Computed values

Formula, Space group, Case, Functional, Remark, Result
phosphosilicate glass with one P to eight Si (modelled as Si32P4O74), -, "reaction P=O + H2O → P(OH)-OH of one molecule with one P=O bond, mean over 3 typical bonds", r2SCAN+rVV10, "barely checked against measurements; the glass is a bond-switching model; probably about 0.2 eV too low, to judge by coupled cluster on molecules", energy of the transition state with respect to the separated reactants (free molecule and glass) 1.04 eV; barrier to reaction from the molecule's energetically most favourable state beside the bond 1.60 eV
Pb-substituted anatase TiO2 with 1 Pb on the Ti sublattice and 1 vacancy on the O sublattice per 12 f.u., -, "lowest in energy of the arrangements tried, cell shape and volume relaxed, space group P1", r2SCAN+rVV10, not checked against measurements; the anatase cell is partly reconstructed, mean bond distance around Ti 1.923 angstrom; minimum first-shell bond length R_min of Ti 1.757 angstrom; ECoN(Ti) 5.4; maximum Ti displacement from the ideal position 0.86 angstrom; mean bond distance around Pb 2.317 angstrom; minimum first-shell bond length R_min of Pb 2.201 angstrom
zinc-blende BP, F-43m, "interstitial C, charge +1, 1 unpaired electron, no free-carrier scattering", HSE06 (partly with r2SCAN force constants) + T-matrix and Boltzmann transport, "the same calculation in r2SCAN missed its lab check on dopants that give free carriers; leaves out scattering by the defect's spin or reorientation; from a small supercell, whose images affect the defect strongly", defect concentration for a 10% reduction in lattice thermal conductivity at 300 K 2.7e+18 per cm³; defect concentration for a 50% reduction in lattice thermal conductivity at 300 K 4.5e+19 per cm³
gaseous ZnF(NH2), -, name: amidofluorozinc, ωB97M-V//ωB97X-D3(BJ), -, "ΔE_relax (cation, neutral geometry → cation geometry) -0.42 eV"
diffusion of the Al vacancy along the coincidence interface of Al3Sc(111) with Ti(0001), -, "1:4 coincidence cell, rotation angle 0°, Ti strained by -1.6% and -1.6%", RPBE, the same calculation in r2SCAN missed its lab check; an idealized interface, segregation energy of the defect from the Al3Sc lattice interior (negative = trapped at the boundary) 0.28 eV
Ag_1 on clean TiN(100), -, -, rev-vdW-DF2, the same calculation in r2SCAN+rVV10 missed its lab check on barriers; the program warned about an electronic state, adatom migration barrier for hopping in the most favourable direction 0.029 eV
aluminum- and scandium-doped Pca2_1 ZrO2 with the two dopants on 3.12% and 3.12% of the cation sites respectively and 1.56% of the O sites vacant for charge compensation, -, "zero external stress, one Zr30AlScO63 SQS supercell, one domain, index 1 for the long axis and 3 for the polar axis, pointing along P relative to fluorite", DFT (PBEsol), not checked against measurements, e33 -1.52 C/m2; e31 -1.55 C/m2; e32 -1.67 C/m2; e15 -0.34 C/m2; e24 0.78 C/m2
SiO2/Si(110), -, "Si dangling bond (backed by three Si, a centre of the Pb family) near the interface, 0.9 Å into the Si from interface 1, total charge 0, reaction: Si• + HF → Si-F + H", RPBE, "one path at one site in one model; the released atom ends up bonded, not free; not checked against measurements", E_a (forward) 0.92 eV; reverse energy barrier 1.14 eV; reaction energy -0.22 eV